DFT results

compound	symmetry	system	theory	net spin moment [Bohr magnetons per atom]
Co4Cu3Ni	R-3m	-	DFT (r2SCAN)	0.96
L12 Fe3Ga	Pm-3m	-2.25% [111] uniaxial strain, lateral dimensions fixed	MN15-L	1.92
Co2GaPtSc4	R-3m	-	TM	0.20
NiCo2Cu2Al	Imm2	on the lattice of IrCo2Cu2Al	hybrid DFT (HSE06)	0.80